crystal & space group & case & theory & result \\
\hline
LaMgAl4 & F-43m, #216 & (3 3 1) surface plane & r2SCAN & surface energy σ 0.80 J/m^2 \\
Zr2CdN & Cmcm & - & r2SCAN & bulk modulus B 133 GPa \\